First-principles data

| crystal | system | functional | remark | transition-state energy (relative to the separated reactants) [eV] | activation barrier (from the adsorbed state) [eV] |
|---|---|---|---|---|---|
| OH-terminated amorphous SiO$_{2}$ (4.1 OH nm⁻²) | reaction [C5H9O2]* + HfCp(NMe2)3 → NMe2* + [C5H9O2]Hf(C5H5)(NMe2)2 (HfCp(NMe2)3 = (cyclopentadienyl)tris(dimethylamido)hafnium) at a full inhibitor layer of pivalic acid (bound by tBuCOOH + OH* → C5H9O2* + H2O; 2.8 per nm²), less one molecule per cell,, 1.45 nm² of surface per supercell | rev-vdW-DF2//r²SCAN+rVV10 | not checked against measurements; from a constrained structure, not a true saddle; one patch of a glass that a learned potential made; the slab has a lower form | 1.03 | 1.95 |